compound & space group & method & result \\
\hline
Cs3BiSe3 & P213 & r2SCAN+rVV10 & average on-site force constant of Cs 28 N/m; average on-site force constant of Bi 137 N/m; average on-site force constant of Se 65 N/m \\
Cu2HgSnSe3S & Cm, monoclinic & r2SCAN & average on-site force constant of Cu 58 N/m; average on-site force constant of Hg 63 N/m; average on-site force constant of Sn 173 N/m; average on-site force constant of Se 119 N/m; average on-site force constant of S 128 N/m \\
InF3 & R-3c, rhombohedral & r2SCAN & average on-site force constant of In 345 N/m; average on-site force constant of F 124 N/m \\
CuScOTe & P4/nmm, tetragonal & r2SCAN & average on-site force constant of Cu 52 N/m; average on-site force constant of Sc 155 N/m; average on-site force constant of O 172 N/m; average on-site force constant of Te 98 N/m \\
Co21Ge2B6 & Fm-3m, cubic & r2SCAN & average on-site force constant of Co 188 N/m; average on-site force constant of Ge 129 N/m; average on-site force constant of B 176 N/m \\
NiPt(CN)6 & Fm-3m, cubic & r2SCAN & average on-site force constant of Ni 187 N/m; average on-site force constant of Pt 656 N/m; average on-site force constant of C 802 N/m; average on-site force constant of N 715 N/m \\
Tm6ReO12 & R-3, rhombohedral & r2SCAN & average on-site force constant of Tm 257 N/m; average on-site force constant of Re 597 N/m; average on-site force constant of O 198 N/m \\
L11 PtCu & R-3m & r2SCAN & average on-site force constant of Pt 208 N/m; average on-site force constant of Cu 100 N/m \\